Simulation summary

Q: What does HSE06-D3(BJ)//r2SCAN+rVV10 give for the reaction O-Ru(C5H5)* + O3 → O-Ru(C5H5O3)* (oxidant's insertion; following O-H* + RuCp2 → O-Ru(C5H5)* + CpH; the grafted Ru is bonded to one O and one OH of the surface) on α-cristobalite SiO2(101) with 4.9 single silanols per nm² (1.63 nm² cell) (remark: not checked against measurements; the surface has already gained unpaired spins)?
A: The binding energy before reaction (negative if bound) is -0.93 eV.